the reaction SiH3OH* → SiH3* + OH* on Ru(0001) was studied in harmonic transition-state theory on rev-vdW-DF2 (remark: this method missed its lab check on barriers; it probably has a faster way to split; only an estimate, as no saddle converged; a reactant or product has no intact minimum), where its log₁₀(k_−1/s⁻¹), reverse step, per site with θ = 1 for each reacting adsorbate, T = 300 °C equals 6.2.
SiH$_3$I* dissociation to SiH$_3$* + I* at the (111) surface of molybdenum was studied in harmonic transition-state theory on rev-vdW-DF2 (remark: this method missed its lab check on barriers; it probably has a faster way to split; no saddle, as the path falls straight to the products; a reactant or product has no intact minimum), where its log₁₀(k_−1/s⁻¹), reverse step, per site with θ = 1 for each reacting adsorbate, T = 300 °C equals -6.9.